Calculated properties

Formula; Symmetry; System; Functional; Remark; Result
Cs₂PaF₇; C2/c; neutral H in an interstitial position (Hᵢ), 40-atom cell; r2SCAN; -; total magnetic moment per cell 1 Bohr magnetons
β-KP₂SbSe₆; -; substitutional Sr impurity at the K site (Sr_K), 1 in 4; r2SCAN+rVV10; -; "total magnetic moment per cell 1 Bohr magnetons; highest spin moment of any atom 0.319 Bohr magnetons"
GaAl₅P₃Sb₃; Pmm2; neutral Ga antisite on the P site (Ga_P) (site 2 of 2), 24-atom cell; rev-vdW-DF2; doubtful; "total magnetic moment per cell 0.297 Bohr magnetons; highest spin moment of any atom 0.045 Bohr magnetons"
Rb₂CaNiF₆; Fm3̄m; neutral vacant F site (Va_F), 30-atom cell; r2SCAN+rVV10; -; "total magnetic moment per cell 5 Bohr magnetons; highest spin moment of any atom 1.764 Bohr magnetons"
α-Na₂UO₄; -; substitutional Ca impurity at the Na site (Ca_Na), 1 in 8; r2SCAN; -; "total magnetic moment per cell 1 Bohr magnetons; highest spin moment of any atom 0.268 Bohr magnetons"
MgCdSSe; Cm; neutral vacant Mg site (Va_Mg) (next to 1 S and 3 Se), 36-atom cell; r2SCAN; -; "total magnetic moment per cell 2 Bohr magnetons; highest spin moment of any atom 0.348 Bohr magnetons"
lithium niobite (LiNbO₂); -; substitutional Sb impurity at the Li site (Sb_Li), 1 in 8; MS0; -; "total magnetic moment per cell 1.999 Bohr magnetons; highest spin moment of any atom 0.522 Bohr magnetons"
Ca2SiS4; Fddd; Na substituting for Ca, 1 in 8; r2SCAN; doubtful: the moment doesn't fit the electron count, so bands are partly filled on this k-mesh; "total magnetic moment per cell 0.530 Bohr magnetons; highest spin moment of any atom 0.093 Bohr magnetons"
Ba3HfTi2O9; P-3m1; V substituting for Ti, 1 in 4; PBEsol; -; "total magnetic moment per cell 1 Bohr magnetons; highest spin moment of any atom 0.715 Bohr magnetons"
RbHg₂InTe₄; I222; neutral vacant Rb site (Va_Rb), 32-atom cell; r2SCAN; doubtful: the moment doesn't fit the electron count, so bands are partly filled on this k-mesh; "total magnetic moment per cell 0.747 Bohr magnetons; highest spin moment of any atom 0.049 Bohr magnetons"
beta-HgS; F4̄3m; substitutional Zr impurity at the Hg site (Zr_Hg), 12.5% Zr; r2SCAN; doubtful; "total magnetic moment per cell 0.187 Bohr magnetons; highest spin moment of any atom 0.101 Bohr magnetons"
YAlN₂; P4̄m2; neutral vacant Y site (Va_Y), 32-atom cell; PBEsol+SOC; -; "total magnetic moment per cell 2.998 Bohr magnetons; highest spin moment of any atom 0.394 Bohr magnetons; magnitude of the largest atomic orbital magnetic moment 0.001 Bohr magnetons"
Hg₅SSeTe₃; Cm; neutral vacant Hg site (Va_Hg) (next to 4 Te), 30-atom cell; optPBE-vdW; doubtful; total magnetic moment per cell 0.085 Bohr magnetons
β-Ge3N4; P63/m; Ni substituting for Ge, 1 in 18; r2SCAN; -; "total magnetic moment per cell 4 Bohr magnetons; highest spin moment of any atom 1.851 Bohr magnetons"
Sc₃Co₂Pd; P4/mmm; substitutional Zn impurity at the Co site (Zn_Co), 1 in 8; r2SCAN; doubtful; total magnetic moment per cell 3.213 Bohr magnetons
SnPtS₄; P3̄m1; neutral H in an interstitial position (Hᵢ), 36-atom cell; TM; doubtful; "total magnetic moment per cell 0.035 Bohr magnetons; highest spin moment of any atom 0.004 Bohr magnetons"
CuBC4N4; P-43m; Co substituting for Cu, 1 in 4; TASK; -; "total magnetic moment per cell 2.007 Bohr magnetons; highest spin moment of any atom 2.156 Bohr magnetons"
Na2In2GeSe6; Cc; Al substituting for Ge, 1 in 4; r2SCAN; -; "total magnetic moment per cell 1.003 Bohr magnetons; highest spin moment of any atom 0.226 Bohr magnetons"
α-SnS; -; substitutional Nb impurity at the Sn site (Nb_Sn), 1 in 16; PBE0; -; "total magnetic moment per cell 3 Bohr magnetons; highest spin moment of any atom 1.809 Bohr magnetons"
SiC; P3m1; substitutional W impurity at the Si site (W_Si) (site 1 of 5), 1 in 20; PBEsol+SOC; doubtful: the moment doesn't fit the electron count, so bands are partly filled on this k-mesh; "total magnetic moment per cell 1.147 Bohr magnetons; highest spin moment of any atom 0.793 Bohr magnetons; magnitude of the largest atomic orbital magnetic moment 0.072 Bohr magnetons"
CsTaP₂O₈; C2/m; neutral P self-interstitial (Pᵢ), 48-atom cell; LDA; -; "total magnetic moment per cell 1 Bohr magnetons; highest spin moment of any atom 0.202 Bohr magnetons"
CuAlSe₂; P4₂/m; substitutional Zn impurity at the Cu site (Zn_Cu), 1 in 8; r2SCAN+D3(BJ)-ATM; -; "total magnetic moment per cell 1 Bohr magnetons; highest spin moment of any atom 0.291 Bohr magnetons"
CrAlF6; P-31c; Hg substituting for Al, 1 in 6; LDA; -; "total magnetic moment per cell 17 Bohr magnetons; highest spin moment of any atom 2.804 Bohr magnetons"
K₂YBiS₄; P2/m; neutral Y antisite on the K site (Y_K) (site 2 of 2), 32-atom cell; HSE06; doubtful; "total magnetic moment per cell 0.000 Bohr magnetons; highest spin moment of any atom 0.000 Bohr magnetons"